DFT (r2SCAN) gives LaSiZn (space group No. 109) a B_0 of 79 GPa.
DFT (r2SCAN) gives B2NbTc (space group No. 38) a volume per atom of 10.6 Å³/atom.
DFT (r2SCAN) gives AsCuFeO5 (space group No. 62) a density of 4.83 g/cm3, an energy above the convex hull of competing phases of 20 meV atom⁻¹ and a cohesive energy (E_coh) of 4.50 eV/atom.
r2SCAN+rVV10 gives BCaFe (space group No. 129) (remark: the magnetic order is undecided) a net spin moment of 0.34 Bohr magnetons per atom.
DFT (r2SCAN) gives B4Ir5Th2 (space group No. 69) a computed bandgap energy of 0.00 eV.
DFT (PBE) gives hexagonal MnFeP (space group P-62m) a μ₀H_K within GGA-PBE of -0.1 T, a PBE magnetic hardness parameter of 0.00, a theoretical limit of the maximum energy product (BH)_max in PBE of 0 kJ/m³ and a spontaneous magnetization μ_0M_s in GGA-PBE of 1.42 T.
DFT (r2SCAN) predicts that As2Cs2LaNa (space group No. 115) has a ΔH_f of -0.94 eV/atom.
DFT (PBE) gives AlTi6Zn (space group No. 187) a volume per atom of 16.5 Å³/atom.